DFT results

## elementary step AlHCl₂* + * → AlCl₂* + H* on W(110)
r2SCAN+rVV10//rev-vdW-DF2 results
remark: the same calculation in rev-vdW-DF2 missed its lab check; the top lies below the separated reactants or products
activation barrier from the adsorbed reactant: 0.09 eV
energy of the transition state relative to the gas-phase reactant: -3.29 eV

## non-crystalline SiO₂ with 4.1 surface OH groups per square nanometer, methylsilane adsorbed, supercell area of 1.45 nm²
rev-vdW-DF2//r2SCAN+rVV10 results
remark: not checked against measurements; one patch of a glass that a learned potential made; the slab has a lower form
molecular adsorption energy (negative if bound): -0.48 eV

## removal of the CH₃C(O)CHC(CH₂)O ligand from adsorbed Mo(CH₃C(O)CHC(CH₂)O) on Mo(111) to form Mo* + CH₃C(O)CHC(CH₂)O*
r2SCAN+rVV10//rev-vdW-DF2 results
remark: this method puts whole depositions too far uphill
reaction energy (each species adsorbed separately): 0.16 eV

## In-Zn-O in the amorphous phase (In:Zn at. ratio 1:3), O atom (bonded to 2 In and 2 Zn at 1.99 to 2.46 Å), defect-free quenched configuration #2
r²SCAN results
remark: such values missed their lab check; a learned potential made the glass
quadrupole coupling C_Q of ¹⁷O: 1.64 MHz
field-gradient asymmetry η: 0.78

## non-crystalline Al₂O₃ with 7.2 surface OH groups per square nanometer, reaction GeH4 → GeH3* + H* (with the H going to the surface's O), 10 Pa gas pressure, 1.11 nm² cell
transition-state theory on rev-vdW-DF2//r2SCAN+rVV10 results
remark: this method missed its lab check on sticking probabilities; includes a surface proton's move; one patch of a glass that a learned potential made; the product can fall back, so it assumes a further step that takes 1 s; the slab has a lower form; with estimated vibrations
log10 of the net rate per site in s⁻¹, ignoring competing reactions (150 °C): -13.9
log10 of the net rate per site in s⁻¹, ignoring competing reactions (250 °C): -13.5
log10 of the net rate per site in s⁻¹, ignoring competing reactions (350 °C): -13.2
log10 of the net rate per site in s⁻¹, ignoring competing reactions (450 °C): -12.9

## loss of CO from TaCl₅(CO) to give TaCl₅ in the gas phase
B2GP-PLYP-D3(BJ)//ωB97X-D3(BJ) results
remark: not checked against measurements
bond dissociation energy at 0 K: 0.45 eV

## nitrogen incorporated in place of oxygen in an amorphous oxide of In, Ga and Zn in the atomic ratio 1:4:1, O site, originally CN = 3 with r(O–Ga) = 1.82, 1.83 Å and r(O–Zn) = 2.02 Å
HSE results
remark: a learned potential made the glass; not checked against measurements, and a related check on crystals missed; one site in one model; includes a lasting rearrangement of the glass
transition level above valence band (+1/-1): 2.08 eV

## Si₀.₅Ge₀.₅(100)-(2×1):H (1 H per dimer atom), reaction Si-H* + Ru(tmm)(CO)3 → Si-Ru(CO)3(tmm·H)* (Ru(tmm)(CO)3 = tricarbonyl(trimethylenemethane)ruthenium), 10 Pa gas pressure, 1.22 nm² cell
transition-state theory on ωB97M-V//r2SCAN+rVV10 results
remark: r2SCAN+rVV10 missed its lab check on sticking probabilities; from a constrained structure, not a true saddle; one random arrangement of the alloy; with estimated vibrations
log10 of the net rate per site in s⁻¹, ignoring competing reactions (150 °C): -20.3
log10 of the net rate per site in s⁻¹, ignoring competing reactions (250 °C): -16.6
log10 of the net rate per site in s⁻¹, ignoring competing reactions (350 °C): -14.0
log10 of the net rate per site in s⁻¹, ignoring competing reactions (450 °C): -12.1

## elementary step COOH* + * → CO₂* + H* on Ir(211)
rev-vdW-DF2 results
remark: not checked against measurements
reaction energy (each species adsorbed separately): -0.02 eV

## amorphous InGaZnO4 of low density (4.75 g/cm³), O atom (of a hydroxyl; neighbours Zn at 2.02 Å (which has 4 O), In at 2.09 Å (5 O); H at 0.982 Å; 0.98 Å from the defect) at interstitial H (charge -1; as a hydroxyl; nearest metals Zn at 2.4 Å, In at 2.6 Å, In at 2.6 Å, In at 2.9 Å and Zn at 3.2 Å)
HSE06 ΔSCF on r2SCAN geometries results
remark: a learned potential made the glass; it may ionize in a larger cell; metals trap two of the electrons, and in HSE06 such forms are almost never as stable as charge +1; without the cell's charged background, about 0.2 eV higher per unit of positive charge
core-level O 1s binding-energy shift (relative to its element's mean in the defect-free film): 1.05 eV

## isolated Se atom on unsupported monolayer WS₂ (1H phase) with one upper-surface S vacancy, where it lands from above
HSE06-D3(BJ) on r2SCAN+rVV10 geometries results
theoretical gap between the filled and empty levels at Γ (in a periodic sheet of 80 atoms): 2.33 eV

## the aqueous conversion of [Hf(C2H3O2)2(OH)2(H2O)2] (pentagonal bipyramidal, singlet, ligand bound by 3 carboxyl O) to [Hf(C2H3O2)2(OH)2(H2O)2] (octahedral, singlet, ligand bound by 2 carboxyl O), ligand, in any protonation state: acetate
PBE0-D3(BJ)/SMD//B3LYP-D4 with no outer waters results
remark: not checked against measurements
standard Gibbs energy change at 25 °C: -9.5 kJ/mol